| compound | space group | system | method | remark | result |
|---|---|---|---|---|---|
| Si2N2O | Cmc21 | O on N's site, net spin 0 μB at charge -1 and 1 μB at charge -2, in a metastable form at charge -2 | HSE | one charge is never the lowest (negative U); one charge would lose its carrier to a band; such energies were too low in their lab check | vertical electron photoionization energy of the defect in charge state -2 1.84 eV; vertical luminescence energy for valence-band hole capture, initial defect charge -2 4.76 eV |
| alpha-quartz SiO2 | P3221 | Zr on Si's site next to Zr on Si's site, net spin 0 μB at charge 0 and 1 μB at charge -1, in a metastable form at charge 0 | HISS | the same atoms are lower as another defect; the pair isn't bound at some charges; such values missed their lab check | vertical electron photoionization energy of the defect in charge state -1 3.30 eV; vertical luminescence energy for valence-band hole capture, initial defect charge -1 5.68 eV |
| 4H-SiC | - | Fe substitutional on Si (Fe_Si), Si(h) site, total magnetization 5 μ_B (q = -1) and 4 μ_B (q = -2) | HSE | such energies were too low in their lab check | vertical electron photoionization energy of the defect in charge state -2 0.56 eV; vertical luminescence energy for valence-band hole capture, initial defect charge -2 2.58 eV; vertical optical ionization energy, hole to the valence band, initial charge state -1 3.11 eV |
| rhombohedral LaAlO₃ | - | Sn substitutional on Al (Sn_Al), total magnetization (μB): 1 for q = 0, 0 for q = -1 | DD-r2SCAN | one charge is never the lowest (negative U); such values missed their lab check | vertical electron photoionization energy of the defect in charge state -1 2.43 eV; vertical luminescence energy for valence-band hole capture, initial defect charge -1 3.82 eV |
| alpha-quartz GeO₂ | P3₁21, No. 152 | O vacancy defect (v_O), total magnetization (μB): 0 for q = +2, 1 for q = +1 | HISS | one charge is never the lowest (negative U); an unsure charge correction; such values missed their lab check | vertical electron photoionization energy of the defect in charge state +1 5.38 eV; vertical luminescence energy for valence-band hole capture, initial defect charge +1 1.53 eV |
| monoclinic ZrO₂ | - | C substitutional on O (C_O), 4-coordinate O site, mean O–Zr bond length 2.21 Å, spin-only moments 0 μB (charge 0) and 1 μB (charge -1), charge 0 in a higher-lying local minimum | r²SCAN | one charge is never the lowest (negative U); a lower electronic state was found; such energies were too low in their lab check | vertical electron photoionization energy of the defect in charge state -1 3.93 eV |
| wurtzite AlN | - | native Al interstitial (Alᵢ), net spin moment: 1 μB for charge 0, 0 μB for charge -1, metastable defect configuration for charge 0 | HISS | such values missed their lab check | vertical electron photoionization energy of the defect in charge state -1 2.17 eV; vertical luminescence energy for valence-band hole capture, initial defect charge -1 4.45 eV; vertical optical ionization energy, hole to the valence band, initial charge state 0 6.59 eV |
| rutile TiO2 | P42/mnm | interstitial H, net spin 0 μB at charge +1 and 1 μB at charge 0 | HISS | depends on the cell's size; such values missed their lab check | vertical electron photoionization energy of the defect in charge state 0 1.93 eV |
| wurtzite ZnO | P6₃mc, No. 186 | Pt substitutional on Zn (Pt_Zn), net spin moment: 0 μB for charge 0, 1 μB for charge -1, metastable defect configuration for charge 0 | HSE | such energies were too low in their lab check | vertical electron photoionization energy of the defect in charge state -1 1.10 eV; vertical luminescence energy for valence-band hole capture, initial defect charge -1 1.44 eV |
| monoclinic HfO2 | P21/c | La on Hf's site next to interstitial Cu, net spin 1 μB at charge -1 and 0 μB at charge -2 | r²SCAN | one charge is never the lowest (negative U); such energies were too low in their lab check | vertical electron photoionization energy of the defect in charge state -2 1.56 eV |
| Hf1 O4 Zr1 | Pc, No. 7 | defect pair of a Zr vacancy defect and an O vacancy defect (v_Zr–v_O), O site, CN = 1 Hf + 2 Zr, ⟨d⟩ = 2.11 Å, M = 0 μB (q = -2) and 1 μB (q = -3) | r²SCAN | such energies were too low in their lab check | vertical electron photoionization energy of the defect in charge state -3 1.40 eV |
| diamond cubic Si | Fd-3m | As on Si's site next to interstitial F, net spin 0 μB at charge +2 and 1 μB at charge +1 | r²SCAN | one charge is never the lowest (negative U); the pair isn't bound at some charges; such energies were too low in their lab check | vertical electron photoionization energy of the defect in charge state +1 0.54 eV; vertical luminescence energy for valence-band hole capture, initial defect charge +1 0.24 eV |